Computed values

r²SCAN predicts that Ti5SiCN3 in Imm2 (remark: doubtful: the cell and its end members may not have kept one structure) has an energy of mixing from Ti5C2N3 and Ti5Si2N3 in the Immm structure of 178.7 meV/atom.